r²SCAN+rVV10 gives a (010)-oriented CrIn$_2$TeO$_8$ surface in Cmmm (6.9 Å slab) an electron affinity of 6.56 eV.

r²SCAN+rVV10 predicts that a 2D slab of MnMg$_2$Cl$_6$ in C2/m (2 monolayers) has an electron affinity of 3.78 eV.

HSE12s gives the (100) face of cobalt phosphosulfide (CoPS) in Pca2$_1$ (10.7 Å slab) an electron affinity of 4.48 eV.

TPSS gives the (11-20) surface of AlBNP in P3m1 (6.3 Å film) an electron affinity of 3.30 eV.

r²SCAN+rVV10 gives a (001)-oriented HfBa$_2$S$_2$Se$_2$ surface in I4/mmm (16.2 Å slab) an electron affinity of 3.93 eV.

hybrid DFT (HSE06) gives a 2D slab of YSiTe$_3$ an electron affinity of 4.50 eV.

hybrid DFT (HSE06) predicts that a (010)-oriented TaLaN$_2$O surface in P2$_1$/m (5.8 Å slab) has an electron affinity of 1.54 eV.

hybrid DFT (HSE06) predicts that a (11$\bar{2}$0)-oriented Zn$_2$Cd$_3$SSe$_4$ surface in R3m (8.3 Å slab) has an electron affinity of 3.88 eV.